Calculated properties

Formula  Symmetry  measured  Method  Result
Ge2O5Sr  P-1, triclinic  -  DFT-HSE06  theoretical direct band gap 4.39 eV; density 5.40 g/cm^3; decomposition energy (negative if stable) 26 meV per atom
potassium hexachlorotantalate(IV)  I4/mmm, tetragonal  K2TaCl6 (phase not stated): density 3.017 g/cm³  r²SCAN+rVV10  density 3.32 g/cm^3; decomposition energy (negative if stable) 7 meV per atom; cohesive energy (E_coh) 3.96 eV/atom